DFT results

polar orthorhombic (Pca21) HfO2 with La on 12.5% of the cation sites and F on 6.25% of the anion sites, stress-free, one quasi-random Hf28La4O60F4 cell | HSE | ε$_r$^S (static, mean): 22.2 | static relative permittivity ε$_r$ along the long axis a at constant strain: 19.8 | static dielectric constant along b at fixed strain: 22.8 | polar-axis (c) static dielectric constant, strain-clamped: 23.8
polar orthorhombic (Pca21) Hf0.5Zr0.5O2 with Tb on 6.25% of the cation sites and compensating vacancies on 1.56% of the O sites, stress-free, one quasi-random Hf15Zr15Tb2O63 cell, lowest unconstrained path found for polarization reversal in 32 formula units | HSE06 on r2SCAN+rVV10 geometries (remark: not checked against measurements) | polarisation switching barrier: 40.1 meV per formula unit
the gas-phase protolysis Ni(tmeda)Cl2 + H2O2 → Ni(tmeda)(OOH)Cl + HCl, tmeda: tetramethylethylenediamine | ωB97M-V//ωB97X-D3(BJ) (remark: this method missed its lab check on transition metals' reaction enthalpies) | enthalpy change from reactants to products at 298 K: 72.4 kJ mol⁻¹ | ΔG of reaction at 100 °C and 1 bar: 79.0 kJ mol⁻¹ | ΔG of reaction at 200 °C and 1 bar: 80.7 kJ mol⁻¹ | ΔG of reaction at 300 °C and 1 bar: 82.3 kJ mol⁻¹ | ΔG of reaction at 400 °C and 1 bar: 83.8 kJ mol⁻¹
hydroxylated m-ZrO$_2$(-111) surface with 4.5 nm⁻² of bridging OH, reaction O-H* + AlCl3 → O-AlCl2* + HCl (first ligand exchange), 1.33 nm² cell | r2SCAN+rVV10 | vacuum-aligned highest occupied eigenvalue of the initial slab: -6.53 eV | slab LUMO energy relative to vacuum before the reaction step: -2.10 eV | highest occupied orbital energy E$_{HOMO}$ of the reacted slab (vacuum level at zero, any gaseous product desorbed): -7.02 eV | E$_{LUMO}$ of the reacted slab vs. vacuum (any gas-phase product removed): -2.64 eV
sapphire (Al$_2$O$_3$), Cl$_{\mathrm{O}}$–Ga$_{\mathrm{Al}}$ complex, in its lowest form at each charge | HSE (remark: the supercell may bias an open shell's anisotropy; not checked against measurements) | ∂E^f/∂ε$_{biax}$, (001) plane, tensile ε > 0, q = +2, E$_F$ = VBM: -260 meV/% | dE_f/dε for uniaxial stress ∥ [100] (ε > 0 in tension, q = +2, E$_F$ = E$_{VBM}$, min. over orientations): -112 meV/% | strain coefficient of the formation energy (tension positive) for uniaxial loading along [100] with free lateral relaxation, most positive over orientations, charge +2, Fermi level at E$_V$: -73 meV/%
surface-fluorinated (-111)-oriented monoclinic HfO$_2$ (fluorine areal density 18.3 nm⁻²), C atom (bonded to O and 2 C) of intact adsorbed acetone, coverage 0.76 per nm² | r2SCAN on r2SCAN+rVV10 geometries (remark: the surface is metastable, as it has a lower form; a bond of the surface opens; less sure, as electrons probably drifted into a level that the hole pulls down) | atoms-in-molecules (AIM) charge on C with the core vacancy present and its charge counted: -0.06 e | Bader electrons gained by the adsorbate upon core-hole creation (overestimates the charge transfer): 0.21
a Si vacancy near the interface of SiO2 on 4H-SiC(1-100), 1.9 Å into the 4H-SiC from interface 1, at a site bonded to 4 C | HISS (remark: one site in one model; the defect moves or rebonds away from this site; a broken-symmetry spin state; the same calculation in HSE06 missed its lab check) | U_eff (q = -1): 0.31 eV
cubic diamond (C), substitutional vanadium, charge -1, spin 1, about Td symmetry, nucleus: C with 4 C at 1.54 to 1.56 Å, 2.95 Å from the atom with the most spin, mean of 12 alike | HSE | smallest-magnitude principal value of the ¹³C hyperfine tensor: -0.69 MHz | middle principal component of the carbon-13 HFC tensor (ordered by magnitude): -0.82 MHz | A(¹³C) principal value (largest in magnitude): 1.47 MHz | core contribution to A$_{iso}$(¹³C): 0.15 MHz